Q: What does r2SCANh give for tetragonal AgMg2GaS4 [I-42m, no. 121]?
A: The magnetic moment per atom is 0.00 μB/atom.

Task: estimate the r2SCAN result for trigonal Ti4Pt2C3 [P-3m1, no. 164].
Answer: magnetic moment per atom 0.00 μB/atom